First-principles data

## Co impurity in the (111) Σ7 twist grain boundary of FCC Cu, most compressed Cu substitutional site, solute coverage 1/1.16 nm⁻²
DFT-r2SCAN results
remark: this method missed its lab check
segregation energy from a substitutional site in bulk Cu (negative if bound): 0.01 eV